| compound | case | theory | remark | shortest Ir-Ir bond length in the cluster [Å] | shortest adsorbate–H(surface) distance [Å] | Bader net charge on the supported cluster (positive = electron-deficient) [e] | cluster net spin magnetic moment from Hirshfeld analysis [μ_B] | adhesion energy of the cluster to the support, without cluster relaxation energy (positive = attractive) [eV] |
|---|---|---|---|---|---|---|---|---|
| Ir_3 cluster on α-cristobalite SiO2(101) (4.9 Si-H/nm²) | lowest-energy configuration found, surface reaction allowed | r2SCAN+rVV10 | it reacts with the surface, and a lower structure may well be missing | 2.43 | 1.54 | -1.65 | 0.9 | 8.13 |